DFT results

Crystal; System; Functional; Remark; Result
dissociation of adsorbed CH3OH into adsorbed CH2OH and H on F-precovered Rh(111) (11.9 F atoms per nm²); supercell area of 1.01 nm²; harmonic transition-state theory on RPBE//rev-vdW-DF2; "the barrier may be too high, as the path starts above the reactants' lowest state; only an estimate, as no saddle converged"; "lg(k_fwd/s⁻¹) at 200 °C -6.9; lg(k_fwd/s⁻¹) at 300 °C -3.6; lg(k_fwd/s⁻¹) at 400 °C -1.3"
elementary step CHCHN* + * → C2H2* + N* on NiAl(100) with Al termination; -; harmonic transition-state theory on r2SCAN+rVV10//rev-vdW-DF2; "the same calculation in rev-vdW-DF2 missed its lab check on barriers; a much lower path may exist"; "lg(k_fwd/s⁻¹) at 200 °C -6.7; lg(k_fwd/s⁻¹) at 300 °C -3.2; lg(k_fwd/s⁻¹) at 400 °C -0.8; log10 of the reverse rate constant in s⁻¹ at 300 °C, per site at unit coverages -5.8"
SiIOCH(CH2N(CH3)2)(CH3)* → SiOCH(CH2N(CH3)2)(CH3)* + I* over NiSi(010), Ni/Si termination, axes b < a < c; -; harmonic transition-state theory on RPBE//rev-vdW-DF2; -; "lg(k_fwd/s⁻¹) at 200 °C 9.9; lg(k_fwd/s⁻¹) at 300 °C 10.4; lg(k_fwd/s⁻¹) at 400 °C 10.8; log10 of the reverse rate constant in s⁻¹ at 300 °C, per site at unit coverages 7.1"
MoO2Cl2* → MoOCl2* + O* on Cl-precovered, Si-terminated Mo3Si(110) (7.4 Cl/nm²); supercell area of 1.35 nm²; harmonic transition-state theory on optB88-vdW//rev-vdW-DF2; "the same calculation in rev-vdW-DF2 missed its lab check on clean surfaces' barriers; the layer rearranges into a higher form than its reference, and a lower one may exist; may be too fast, as any rise to the separated fragments isn't counted"; "lg(k_fwd/s⁻¹) at 200 °C 9.3; lg(k_fwd/s⁻¹) at 300 °C 10.0; lg(k_fwd/s⁻¹) at 400 °C 10.4"
reaction Ru(CH2CHCHCH2)(PhEt)* → Ru(CH2CHCHCH)(PhEt)* + H* on Ru(10-15) precovered with 5.9 O per nm²; 1.69 nm² cell, PhEt: ethylbenzene; harmonic transition-state theory on rev-vdW-DF2; "this method missed its lab check on clean surfaces' barriers; the layer rearranges into a higher form than its reference, and a lower one may exist; the search may have missed a lower arrangement of the layer; may be too fast, as any rise to the separated fragments isn't counted"; "lg(k_fwd/s⁻¹) at 200 °C 8.5; lg(k_fwd/s⁻¹) at 300 °C 9.3; lg(k_fwd/s⁻¹) at 400 °C 9.8; common logarithm of the reaction probability per surface collision from the gas phase at 300 °C, layer blocking not included 0.0"
splitting of CH2OH* into CH2* and OH* on the Ni2Al3(10-11) surface with aluminum as the outermost layer; -; harmonic transition-state theory on rev-vdW-DF2; this method missed its lab check on barriers; "lg(k_fwd/s⁻¹) at 200 °C 8.2; lg(k_fwd/s⁻¹) at 300 °C 9.2; lg(k_fwd/s⁻¹) at 400 °C 9.9; log10 of the reverse rate constant in s⁻¹ at 300 °C, per site at unit coverages -7.0"
P(CH3)3* → P(CH3)2* + CH3* on the Al/Cu-terminated θ-CuAl2(101) surface; -; harmonic transition-state theory on RPBE//rev-vdW-DF2; -; "lg(k_fwd/s⁻¹) at 200 °C -8.1; lg(k_fwd/s⁻¹) at 300 °C -4.5; lg(k_fwd/s⁻¹) at 400 °C -1.9; log10 of the reverse rate constant in s⁻¹ at 300 °C, per site at unit coverages -5.8; log10 γ at 300 °C, γ = reaction probability per gas-surface collision -17.5"
the reaction WCl6* + H* → WCl5* + HCl* on W(110); -; harmonic transition-state theory on rev-vdW-DF2; "this method missed its lab check on barriers; only an estimate, as no saddle converged; further bonds break past the saddle"; "log10 of the forward rate constant in s⁻¹ at 200 °C, per site at unit coverages 7.3; log10 of the forward rate constant in s⁻¹ at 300 °C, per site at unit coverages 8.2; log10 of the forward rate constant in s⁻¹ at 400 °C, per site at unit coverages 8.9; log10 of the reverse rate constant in s⁻¹ at 300 °C, per site at unit coverages -6.4"
TaCl5* → TaCl4* + Cl* over Al-terminated Al3Ta(110) in the presence of 5.0 C2H5 per nm²; supercell area of 1.4 nm²; harmonic transition-state theory on r2SCAN+rVV10//rev-vdW-DF2; "the same calculation in rev-vdW-DF2 missed its lab check on clean surfaces' barriers; the layer rearranges into a higher form than its reference, and a lower one may exist; no saddle was found on the path; may be too fast, as any rise to the separated fragments isn't counted"; "lg(k_fwd/s⁻¹) at 200 °C 6.0; lg(k_fwd/s⁻¹) at 300 °C 7.5; lg(k_fwd/s⁻¹) at 400 °C 8.6; common logarithm of the reaction probability per surface collision from the gas phase at 300 °C, layer blocking not included -5.6"
SiHBr3(ads) → SiBr3(ads) + H(ads) on HfSi(210) (Si termination, b < c < a setting); -; harmonic transition-state theory on r2SCAN+rVV10//rev-vdW-DF2; "the same calculation in rev-vdW-DF2 missed its lab check on barriers; it probably has a faster way to split"; "lg(k_fwd/s⁻¹) at 200 °C 12.4; lg(k_fwd/s⁻¹) at 300 °C 12.4; lg(k_fwd/s⁻¹) at 400 °C 12.4; log10 of the reverse rate constant in s⁻¹ at 300 °C, per site at unit coverages 9.0; log10 γ at 300 °C, γ = reaction probability per gas-surface collision 0.0"
hydrogen transfer to the surface (SiHCl3* → SiCl3* + H*) on Si-terminated C54-TiSi2(111) with an initial Cl adatom density of 10.3 nm⁻²; supercell area of 1.36 nm²; harmonic transition-state theory on rev-vdW-DF2; "this method missed its lab check on clean surfaces' barriers; the surface itself rearranges; the layer rearranges into a lower form than its reference; the layer has a lower arrangement that the search missed; the barrier may be too high, as the path starts above the reactants' lowest state; counts from the reactant's rearranged layer; the top may be too high, as its layer is in a higher form than the reactant's; may include a further rebuilding of the surface; a lower path, on which other bonds change too, may exist; may be too fast, as any rise to the separated fragments isn't counted"; "lg(k_fwd/s⁻¹) at 200 °C -8.0; lg(k_fwd/s⁻¹) at 300 °C -4.3; lg(k_fwd/s⁻¹) at 400 °C -1.7"
dissociation of adsorbed Ta(CH3)3Cl2 into adsorbed Ta(CH3)2Cl2 and CH3 on Si-terminated TaSi2(10-12) with 6.5 preadsorbed I atoms per nm²; supercell area of 1.53 nm²; harmonic transition-state theory on r2SCAN+rVV10//rev-vdW-DF2; "the same calculation in rev-vdW-DF2 missed its lab check on clean surfaces' barriers; the surface itself rearranges; an adsorbed state may be short-lived; the layer rearranges into a higher form than its reference, and a lower one may exist; the search may have missed a lower arrangement of the layer; only an estimate, as no saddle converged; may be too fast, as any rise to the separated fragments isn't counted"; "lg(k_fwd/s⁻¹) at 200 °C -9.1; lg(k_fwd/s⁻¹) at 300 °C -5.8; lg(k_fwd/s⁻¹) at 400 °C -3.4"
reaction MoH2(cyclo[CCHCHCHCH])(Cp)* → MoH2(Cp)* + cyclo[CCHCHCHCH]* on Mo/Si-terminated tetragonal MoSi2(110); -; harmonic transition-state theory on rev-vdW-DF2; "this method missed its lab check on barriers; an adsorbate's ring lies on the surface, and has nearly left its metal"; "lg(k_fwd/s⁻¹) at 200 °C -4.2; lg(k_fwd/s⁻¹) at 300 °C -1.1; lg(k_fwd/s⁻¹) at 400 °C 1.1"
SiH3Cl* → SiH2Cl* + H* on Si-terminated CoSi2(111) with 3.4 EtCp nm⁻² preadsorbed; supercell area of 1.49 nm²; harmonic transition-state theory on rev-vdW-DF2; "this method missed its lab check on clean surfaces' barriers; the layer has a lower arrangement that the search missed; DFT didn't follow the whole path"; "lg(k_fwd/s⁻¹) at 200 °C -2.5; lg(k_fwd/s⁻¹) at 300 °C -0.2; lg(k_fwd/s⁻¹) at 400 °C 1.5; common logarithm of the reaction probability per surface collision from the gas phase at 300 °C, layer blocking not included -13.1"
the reaction Hf(NH3)Cl4* → HfCl4* + NH3* on Hf/N-terminated HfN(100); -; harmonic transition-state theory on rev-vdW-DF2; "this method missed its lab check on barriers; no saddle was found on the path"; "lg(k_fwd/s⁻¹) at 200 °C 4.4; lg(k_fwd/s⁻¹) at 300 °C 6.6; lg(k_fwd/s⁻¹) at 400 °C 8.1; log10 of the reverse rate constant in s⁻¹ at 300 °C, per site at unit coverages 7.2"
surface reaction AlCl3F* → AlCl3* + F* on aluminum-terminated D023-ZrAl3(110); -; harmonic transition-state theory on RPBE//rev-vdW-DF2; -; "lg(k_fwd/s⁻¹) at 200 °C 12.0; lg(k_fwd/s⁻¹) at 300 °C 12.1; lg(k_fwd/s⁻¹) at 400 °C 12.3; log10 of the reverse rate constant in s⁻¹ at 300 °C, per site at unit coverages 8.9"
HF(a) → F(a) + H(a) dissociation step on the Al/Ru-terminated RuAl(110) facet; -; harmonic transition-state theory on RPBE//rev-vdW-DF2; -; "lg(k_fwd/s⁻¹) at 200 °C 9.4; lg(k_fwd/s⁻¹) at 300 °C 9.8; lg(k_fwd/s⁻¹) at 400 °C 10.1; log10 of the reverse rate constant in s⁻¹ at 300 °C, per site at unit coverages 1.9; log10 γ at 300 °C, γ = reaction probability per gas-surface collision -3.7"
H abstraction, Mo((CH3)3CN)2(N(CH3)2)2(ads) → Mo((CH3)3CN)2(CH3NCH2)(N(CH3)2)(ads) + H(ads), on Mo(321) with 7.8 O atoms/nm² preadsorbed; supercell area of 1.67 nm²; harmonic transition-state theory on r2SCAN+rVV10//rev-vdW-DF2; "the same calculation in rev-vdW-DF2 missed its lab check on clean surfaces' barriers; the layer rearranges into a higher form than its reference, and a lower one may exist; it may split as it lands; may be too fast, as any rise to the separated fragments isn't counted"; "lg(k_fwd/s⁻¹) at 200 °C 6.3; lg(k_fwd/s⁻¹) at 300 °C 7.5; lg(k_fwd/s⁻¹) at 400 °C 8.4"
reaction AlH(EtCp)* → AlH* + (EtCp)* on Al/Ir-terminated IrAl(110); -; harmonic transition-state theory on r2SCAN+rVV10//rev-vdW-DF2; "the same calculation in rev-vdW-DF2 missed its lab check on barriers; an adsorbate's ring lies on the surface, and has nearly left its metal"; "lg(k_fwd/s⁻¹) at 200 °C 8.1; lg(k_fwd/s⁻¹) at 300 °C 9.1; lg(k_fwd/s⁻¹) at 400 °C 9.7"
reaction Ni(acac)* → Ni(CH3C(O)CHC(CH2)O)* + H* on Si-terminated NiSi2(111); acac: acetylacetonate; harmonic transition-state theory on r2SCAN+rVV10//rev-vdW-DF2; "the same calculation in rev-vdW-DF2 missed its lab check on barriers; the barrier may be too low, as DFT didn't follow the whole path"; "lg(k_fwd/s⁻¹) at 200 °C 7.0; lg(k_fwd/s⁻¹) at 300 °C 8.1; lg(k_fwd/s⁻¹) at 400 °C 8.8; log10 of the reverse rate constant in s⁻¹ at 300 °C, per site at unit coverages 6.6"
formation of Al(Cp)* and N(CH3)2* from Al(N(CH3)2)(Cp)* over the mixed Al/Co-terminated (110) facet of CoAl; -; harmonic transition-state theory on optB88-vdW//rev-vdW-DF2; "the same calculation in rev-vdW-DF2 missed its lab check on barriers; an adsorbate's ring lies on the surface, and has nearly left its metal"; "lg(k_fwd/s⁻¹) at 200 °C 2.8; lg(k_fwd/s⁻¹) at 300 °C 4.7; lg(k_fwd/s⁻¹) at 400 °C 6.0"
the reaction Zr(N(CH3)2)3(Cp)* → Zr(N(CH3)2)3* + (Cp)* on Si-terminated ZrSi2(021) (axes c < a < b); -; harmonic transition-state theory on rev-vdW-DF2; "this method missed its lab check on barriers; the path may rise further; only an estimate, as no saddle converged"; "lg(k_fwd/s⁻¹) at 200 °C 4.2; lg(k_fwd/s⁻¹) at 300 °C 6.0; lg(k_fwd/s⁻¹) at 400 °C 7.3; log10 of the reverse rate constant in s⁻¹ at 300 °C, per site at unit coverages 0.4; log10 γ at 300 °C, γ = reaction probability per gas-surface collision -3.4"
reaction Ir(C2H4)2(acac)* → Ir(C2H4)2* + acac* on Ir(211) precovered with 7.7 NH per nm²; 1.82 nm² cell, acac: acetylacetonate; harmonic transition-state theory on r2SCAN+rVV10//rev-vdW-DF2; "the same calculation in rev-vdW-DF2 missed its lab check on clean surfaces' barriers; the barrier may be far too high, as the path may not begin at the reactant's lowest pose; DFT didn't follow the whole path; may be too fast, as any rise to the separated fragments isn't counted"; "lg(k_fwd/s⁻¹) at 200 °C 4.0; lg(k_fwd/s⁻¹) at 300 °C 5.2; lg(k_fwd/s⁻¹) at 400 °C 6.1; common logarithm of the reaction probability per surface collision from the gas phase at 300 °C, layer blocking not included 0.0"
the reaction Ta(NH3)Cp(CO)4* → TaCp(CO)4* + NH3* on N-terminated ε-TaN(10-11); -; harmonic transition-state theory on r2SCAN+rVV10//rev-vdW-DF2; the same calculation in rev-vdW-DF2 missed its lab check on barriers; "lg(k_fwd/s⁻¹) at 200 °C 5.3; lg(k_fwd/s⁻¹) at 300 °C 6.8; lg(k_fwd/s⁻¹) at 400 °C 7.8; log10 of the reverse rate constant in s⁻¹ at 300 °C, per site at unit coverages -4.0"
loss of one H atom from adsorbed CH3C(CH2)OH to the Pt(111) surface, leaving CH3C(CH2)O* and H*; -; harmonic transition-state theory on optB88-vdW//rev-vdW-DF2; the same calculation in rev-vdW-DF2 missed its lab check on barriers; "lg(k_fwd/s⁻¹) at 200 °C 6.8; lg(k_fwd/s⁻¹) at 300 °C 7.8; lg(k_fwd/s⁻¹) at 400 °C 8.5; log10 of the reverse rate constant in s⁻¹ at 300 °C, per site at unit coverages 7.2; log10 γ at 300 °C, γ = reaction probability per gas-surface collision 0.0"
reaction Si2Cl6* → SiCl2SiCl3* + Cl* on Ni-terminated δ-Ni2Si(100) (axes b < a < c) precovered with 3.8 CO per nm²; supercell area of 1.05 nm²; harmonic transition-state theory on rev-vdW-DF2; "this method missed its lab check on clean surfaces' barriers; the layer rearranges into a higher form than its reference, and a lower one may exist; DFT didn't follow the whole path; may be too fast, as any rise to the separated fragments isn't counted"; "lg(k_fwd/s⁻¹) at 200 °C 7.2; lg(k_fwd/s⁻¹) at 300 °C 8.0; lg(k_fwd/s⁻¹) at 400 °C 8.5"
reaction WOCl4* → WOCl3* + Cl* on Si-terminated tetragonal WSi2(112) precovered with 3.2 N(CH3)2 per nm²; supercell area of 1.24 nm²; harmonic transition-state theory on r2SCAN+rVV10//rev-vdW-DF2; "the same calculation in rev-vdW-DF2 missed its lab check on clean surfaces' barriers; the layer rearranges into a higher form than its reference, and a lower one may exist; may be too fast, as any rise to the separated fragments isn't counted"; "lg(k_fwd/s⁻¹) at 200 °C 1.9; lg(k_fwd/s⁻¹) at 300 °C 3.8; lg(k_fwd/s⁻¹) at 400 °C 5.1"
the reaction Si3H8* + Cl* → SiH3SiH2SiH2* + HCl* on Si-terminated MnP-type RhSi(011) (axes b < a < c) precovered with 7.6 Cl per nm²; 1.58 nm² cell; harmonic transition-state theory on rev-vdW-DF2; "this method missed its lab check on clean surfaces' barriers; an adsorbed state may be short-lived; the layer rearranges into a higher form than its reference, and a lower one may exist; may be too fast, as any rise to the separated fragments isn't counted"; "log10 of the forward rate constant in s⁻¹ at 200 °C, per site at unit coverages 0.8; log10 of the forward rate constant in s⁻¹ at 300 °C, per site at unit coverages 2.5; log10 of the forward rate constant in s⁻¹ at 400 °C, per site at unit coverages 3.7"
reaction Co(tmeda)(C2H5)Cl* → Co(tmeda)(C2H4)Cl* + H* on Co(0001); tmeda: tetramethylethylenediamine; harmonic transition-state theory on RPBE//rev-vdW-DF2; "the barrier may be far too high, as the path may not begin at the reactant's lowest pose; further bonds break past the saddle"; "lg(k_fwd/s⁻¹) at 200 °C -8.7; lg(k_fwd/s⁻¹) at 300 °C -5.1; lg(k_fwd/s⁻¹) at 400 °C -2.6"
reaction Al(N(CH3)2)(acac)* → Al(N(CH3)2)* + acac* on Al/Cu-terminated η2-CuAl(001) (axes b < c < a); acac: acetylacetonate; harmonic transition-state theory on rev-vdW-DF2; this method missed its lab check on barriers; "lg(k_fwd/s⁻¹) at 200 °C -2.6; lg(k_fwd/s⁻¹) at 300 °C 0.5; lg(k_fwd/s⁻¹) at 400 °C 2.6; log10 of the reverse rate constant in s⁻¹ at 300 °C, per site at unit coverages 5.0"
the reaction Mo(NH2)(CO)5* → Mo(NH2)(CO)4* + CO* on Mo/N-terminated β-Mo2N(001); -; harmonic transition-state theory on rev-vdW-DF2; "this method missed its lab check on barriers; only an estimate, as no saddle converged"; "lg(k_fwd/s⁻¹) at 200 °C 12.2; lg(k_fwd/s⁻¹) at 300 °C 12.3; lg(k_fwd/s⁻¹) at 400 °C 12.4"
the reaction acac* + HCOOH* → Hacac* + HCOO* on Cu(111); Hacac: acetylacetone (enol), acac: acetylacetonate; harmonic transition-state theory on optB88-vdW//rev-vdW-DF2; "the same calculation in rev-vdW-DF2 missed its lab check on barriers; no saddle, as the path falls straight to the products"; "log10 of the forward rate constant in s⁻¹ at 200 °C, per site at unit coverages 11.0; log10 of the forward rate constant in s⁻¹ at 300 °C, per site at unit coverages 10.9; log10 of the forward rate constant in s⁻¹ at 400 °C, per site at unit coverages 10.8; log10 of the reverse rate constant in s⁻¹ at 300 °C, per site at unit coverages 6.8"